{"compound": "cubic Mg3ZnO4", "space_group": "P-43m", "method": "DFT-LDA", "mean atomic volume [Å^3/atom]": 11}
{"compound": "cubic RhAuCu4", "space_group": "F-43m", "method": "PET-MAD-S 1.6 (machine-learned potential)", "formation energy from the elements [eV per atom]": 0.1}
{"compound": "Y3CdAl3Ge2", "space_group": "P-62m", "method": "PET-MAD-S 1.6 (machine-learned potential)", "frequency of the lowest Γ-point optical mode (negative values denote imaginary frequencies) [cm^-1]": 84.43}
{"compound": "trigonal V2O", "space_group": "P-3m1", "system": "keeping the Ti2O lattice", "method": "DFT-LDA", "computed band-gap energy [eV]": 0.0}